Simulation summary

DFT-r2SCAN gives a Ga atom (bonded to 4 O; 3.66 Å from the defect) at an O vacancy (charge 0; the missing O was bonded to 2 In and 1 Ga; nearest metals Ga at 1.2 Å, In at 1.8 Å, In at 2.6 Å, Ga at 3.3 Å and Zn at 3.6 Å) in amorphous InGaZnO4 of low density (5.53 g/cm³) (remark: such values missed their lab check; a learned potential made the glass) a ⁷¹Ga QCC (C_Q) of 24.5 MHz and an EFG tensor asymmetry of 0.78.